Calculated properties

LAK ΔSCF on r2SCAN geometries predicts that an In atom (with a share of the trapped electrons; neighbours O at 2.14, 2.18, 2.29 and 2.54 Å; nearest metal In at 2.86 Å; 1.94 Å from the defect) at an O vacancy (charge 0; the missing O was bonded to 3 In; nearest metals In at 1.9 Å, In at 2.1 Å, In at 2.4 Å, Ga at 3.3 Å and Ga at 3.6 Å) in low-density amorphous InGaZnO4 (4.75 g/cm³) (remark: not checked against measurements; a learned potential made the glass) has a core-level In 3d binding-energy shift (relative to its element's mean in the defect-free film) of 0.38 eV. rev-vdW-DF2 gives nickel replacing one host atom in the outermost plane of the rhodium (111) surface (remark: this method missed its lab check on pure metals) a substitution energy (Ni taken from ferromagnetic solid Ni, Rh returned to solid Rh) of 0.07 eV and a segregation energy (from the like site 4.3 Å deep, negative if this site is favored) of -0.21 eV. r2SCAN-D4/SMD//B3LYP-D4 with no outer waters predicts that the aqueous conversion of [Ge(C6H4O2)(OH)2(H2O)] (trigonal bipyramidal, singlet, ligand bound by 2 phenolic O) to [Ge(C6H5O2)(OH)3] (tetrahedral, singlet, ligand bound by 1 phenolic O, protonated at phenolic O) (balanced by liquid water; ligand, in any protonation state: catecholate) (remark: not checked against measurements) has a standard Gibbs energy change at 25 °C of 12.2 kJ/mol. r2SCAN+rVV10 predicts that an unsupported 8-cation-layer (101) slab cleaved from ferroelectric o-ZrO2 (Pca21) (polar c axis, -1.5% in-plane biaxial strain, unpassivated, face labels refer to the polarization before relaxation) (remark: not checked against measurements; the film left that phase as it relaxed, and what it became depends on the search) has an effective coordination number in cation layer 7 (counted from the polarization's positive face) of 6.1 and an effective coordination number in cation layer 8 (counted from the polarization's positive face) of 5.2. r2SCAN+rVV10 predicts that the clean m-HfO2(-111) surface with an adsorbed Bi_2 cluster (unreacted on the surface) (remark: this method missed its lab check) has an energy of the heaped or upright form less the flat-lying form of 0.84 eV. transition-state theory on rev-vdW-DF2//r2SCAN+rVV10 gives the reaction Mo(NMe2)4 → C8H23MoN4* + H* (by C-H scission; Mo(NMe2)4 = tetrakis(dimethylamido)molybdenum) at a full inhibitor layer of aniline (bound by aniline → C6H6N* + ½ H2; 2.6 per nm²), less one molecule per cell, on pristine Mo(110) (surface cell area 1.54 nm², p = 10 Pa) (remark: not checked against measurements; assumes that the H is carried off; its electronic state is in doubt; with estimated vibrations) a log10 of the net rate per site in s⁻¹, ignoring competing reactions (150 °C) of -1.9, a log10 of the net rate per site in s⁻¹, ignoring competing reactions (250 °C) of -2.5 and a log10 of the net rate per site in s⁻¹, ignoring competing reactions (350 °C) of -3.0. B2GP-PLYP-D3(BJ)//ωB97X-D3(BJ) gives the gas-phase ion-pair dissociation e⁻ + HfF4(C2H4) → HfF3(C2H4)⁺ + F⁻ + e⁻ (remark: not checked against measurements) a thermochemical threshold energy at 0 K of 9.86 eV. PBEsol ΔSCF on HSE06 geometries predicts that an O atom (bonded to 4 Hf at 2.15 to 2.24 Å; 5.1 Å into the amorphous HfO2 from the interface) in a stack of amorphous In2O3 capped with amorphous HfO2 (remark: atoms' shifts narrowly missed their lab check; one small model of the interface; includes this model's interface dipole) has a core-level O 1s binding-energy shift (relative to the mean line inside the amorphous In2O3) of 0.26 eV, an initial-state part of the O 1s shift (relative to the mean line inside the amorphous In2O3) of -0.15 eV and a final-state (screening) part of the O 1s shift (relative to the mean line inside the amorphous In2O3) of 0.41 eV.